DFT results

formula  symmetry  case  theory  remark  result
osmium (Os)  P6_3/mmc, hexagonal  Ca_Os at the (0001) I2 stacking fault  r²SCAN  -  Bader charge of Ca (on the site nearest the fault plane) 1.19 e; distance from Ca to its nearest atom (on the site nearest the fault plane) 2.806 Å; Bader charge of Ca (far from the fault) 1.15 e; distance from Ca to its nearest atom (far from the fault) 2.765 Å; relaxation volume (far from the fault) 6.8 Å³
single Ca impurity in phosphosilicate glass at 1 P : 8 Si  -  charge 0, mean over cells  r²SCAN  the glass is a bond-switching model; a saddle is unconfirmed  Bader charge of Ca (at the transition state of migration) 1.66 e; net spin moment (at the transition state of migration) 0.0 μB; distance from Ca to its nearest atom (at the transition state of migration) 2.16 Å; strain energy of the glass (at the transition state of migration) 8.35 eV
N5Ta4  I4/m, tetragonal  interstitial Ca diffusion  r²SCAN  -  Bader charge of Ca (in the lowest state) 1.28 e; magnetic moment of Ca (in the lowest state) 0 μB; relaxation volume (in the lowest state) 10.2 Å³; shortest Ca-N distance (in the lowest state) 2.26 Å
cubic yttrium(III) oxide  -  nearest-neighbor Al(Y)–Ca(Y) pair, charge -1, on the Y site with 6 O at 2.25 to 2.33 Å, atom: Ca with 6 O at 2.28 to 2.57 Å, part of the defect  r²SCAN  -  Bader charge of Ca (ground state) 1.57 e
single Ca atom adsorbed on a free-standing 1H-MoS2 monolayer containing one substitutional Nb at one Mo site  -  where it lands  r²SCAN+rVV10  -  Bader charge of Ca 1.54 e; shortest Ca-S distance 2.62 Å; shortest Ca-Nb distance 3.37 Å
TiN  Fm-3m  Ca on Ti's site  r²SCAN  -  Bader charge of Ca 1.30 e; magnetic moment of Ca 0 μB; relaxation volume 6.9 Å³; shortest Ca-N distance 2.23 Å
AlSc  Pm-3m, cubic  vacancy-assisted Ca migration, starting from Ca on Al's site and a vacancy of Al, whose lowest pair has Ca moved to Sc's site  r²SCAN  -  Bader charge of Ca (in the lowest state) 1.16 e; magnetic moment of Ca (in the lowest state) 0.04 μB; relaxation volume (in the lowest state) 18.9 Å³; shortest Ca-Al distance (in the lowest state) 2.95 Å; shortest Ca-Sc distance (in the lowest state) 3.18 Å
rhombohedral lanthanum aluminum oxide  -  nearest-neighbor Ca(La)–Si(Al) pair, charge 0, atom: Ca with 12 O at 2.49 to 2.88 Å, part of the defect  r²SCAN  -  Bader charge of Ca (ground state) 1.62 e
one Ca atom on a free-standing InSe monolayer missing one Se atom from its upper face  -  where it lands from below  r²SCAN+rVV10  -  Bader charge of Ca 1.49 e; Hirshfeld moment of Ca 0.00 μB; net spin moment 0.0 μB; shortest Ca-Se distance 2.72 Å